First-principles data

When scandium rhodium germanide (ScRh3Ge2) (space group P6_3/mmc) is calculated with DFT-r2SCAN, the G is 69 GPa and the modulus of elasticity in tension is 184 GPa.
When Rb2Al2Sb3 (space group Pbca) is calculated with r2SCAN+rVV10, the G is 7 GPa and the modulus of elasticity in tension is 20 GPa.